DFT results

According to rev-vdW-DF2, adsorbed AlCl₃ on Al₃Sc(111) (mixed Al/Sc termination, 10.3 Sc/nm² preadsorbed) (supercell area of 1.16 nm²) (remark: the program warned about an electronic state; an adsorbed state may be short-lived; it may split as it lands) has a shortest adsorbate-to-substrate Al–Sc bond distance of 2.65 Å, a shortest adsorbate-to-substrate Cl–Sc bond distance of 2.48 Å and an internal Al-Cl bond length of the adsorbate of 2.39 Å.